Crystal	Space group	Case	Functional	Remark	Work function [eV]	experiment
TiIrPdCu	F-43m	(110) surface, 6.4 Å film	rev-vdW-DF2	-	4.91	-
intermetallic YInBi2	-	thin film exposing the (110) face, thickness ~9 Å, Sc replacing the outermost Y atoms	MS0	-	3.94	-
intermetallic Ta2Ru(001) slab	I4/mmm	4.8 Å thick	r2SCAN+SOC	-	3.75	-
niobium platinum germanide NbPtGe	Pnma	(010) surface, 5.9 Å thick	v2-sregTM	-	4.54	-
gallium antimonide GaSb	I-4m2	(100) surface, 8.2 Å thick	vdW-DF3-opt2	-	4.67	GaSb (F-43m): work function 4 eV (single crystal, (100) face, p-type)
iron hafnium silicide Fe2HfSi2	Pbcm	(010) surface, 6.9 Å thick	DFT (PBEsol)	doubtful	4.23	-
MgMnAu2	Fm-3m	(110) surface, 6.8 Å film	hybrid DFT (HSE06)	-	4.13	-
intermetallic AgCu3(11-20) slab	R-3m	6.6 Å thick	DFT (r2SCAN)	-	4.26	-
YCoGa	P-62m	(10-10) surface, 11.9 Å film	DFT (PBEsol)	-	3.13	-
tantalum tungsten molybdenum phosphide TaWMo2P4	P3m1	(11-20) surface, 8.1 Å thick	vdW-DF3-opt1	-	4.68	-
intermetallic TiAu3Zn2(110) slab	P4/mmm	6.5 Å thick	DFT (PBEsol)	-	4.62	-
hafnium chromium phosphide HfCrP	-	thin film exposing the (001) face, around 8 Å in thickness	DFT (PBEsol)	-	4.08	-